Simulation summary

When a Br atom (in BrHOSb; bonded to Sb) of the adsorbed product of the step O-SbBr2* + H2O → O-SbBr(OH)* + HBr (earlier: SbBr3 binds at O-H and loses Br as HBr) on hydroxylated α-cristobalite SiO2(101) (single silanols, 4.9 OH/nm²) (adsorbed at an areal density of 0.61/nm²) is calculated with r2SCAN on r2SCAN+rVV10 geometries (remark: the product may have lower forms; less sure, as electrons probably drifted into a level that the hole pulls down), the Bader charge of Br (with the core hole, counting its charge) is 0.14 e and the adsorbate's gain of Bader electrons with the core hole (which overstates the charge transfer) is 0.14.
We ran r2SCAN on r2SCAN+rVV10 geometries on a Br atom (in Br3Ti; bonded to Ti; accepting an H bond from O) of the adsorbed product of the step O-H* + TiBr4 → O-TiBr3* + HBr on hydroxylated anatase TiO2(001) surface (4.7 terminal OH/nm²) (adsorbed at an areal density of 0.78/nm²) (remark: the real surface's full reconstruction is left out; the product may have lower forms) and found that its Bader charge of Br (ground state) is -0.48 e, its Bader charge of Br (with the core hole, counting its charge) is 0.14 e and its adsorbate's gain of Bader electrons with the core hole (which overstates the charge transfer) is 0.21.
We ran r²SCAN on migration of the Br interstitial in dititanium nitride (Ti2N) in P42/mnm (highest TS for 3D diffusion, Br coordination: 6 Ti + 3 N, off-lattice host N) and found that its Bader charge of Br is -1.00 e and its Bader volume of Br is 19.2 Å³.
When one bromine atom introduced into the amorphous TiSi structure (in one cell, at the highest saddle of the easiest endless path, with nearby atoms Ti 2.43, Si 2.53, Ti 2.64, Si 2.68, Ti 2.79, Ti 2.80, Ti 2.82 Å away) is calculated with r²SCAN (remark: a learned potential made the glass), the Bader charge of Br is -0.82 e, the rough partial volume of Br is 29.7 Å³ and the largest displacement of a host atom (one of Si) is 2.00 Å.
When a Br atom (bonded to Si) of intact adsorbed SiBr4 on bare Ir(111) (coverage 0.98 per nm²) is calculated with r2SCAN on r2SCAN+rVV10 geometries (remark: at best metastable, as a reacted form is lower), the Bader charge of Br (ground state) is -0.61 e.
We ran r2SCAN on r2SCAN+rVV10 geometries on a Br atom (bonded to Si of the surface) of reacted HBr (split into Br (on Si) and H (on Ge)) on bare Si0.5Ge0.5(100), with buckled dimers (p(2×2)) (coverage 0.82 per nm²) (remark: one random arrangement of the alloy; other products may be lower) and found that its Bader charge of Br (ground state) is -0.68 e, its Bader charge of Br (with the core hole, counting its charge) is 0.02 e and its adsorbate's gain of Bader electrons with the core hole (which overstates the charge transfer) is 0.30.
When migration of the Br interstitial in vanadium disilicide (VSi2) in P6222 (ground state Br on an Si site with that Si atom ejected, highest saddle for diffusion in the (001) plane, Br coordinated by 3 V and 2 Si, host Si relaxed off lattice sites) is calculated with r²SCAN, the Bader charge of Br is -0.99 e and the Bader volume of Br is 16.6 Å³.
When migration of the Br interstitial in AlTiN2 in I41/amd (Br replacing N by kick-out at equilibrium, rate-limiting saddle for (001) in-plane diffusion, Br first shell 2 Al + 4 N + 3 Ti, N host atoms displaced off ideal sites) is calculated with r²SCAN, the Bader charge of Br is -0.80 e and the Bader volume of Br is 16.2 Å³.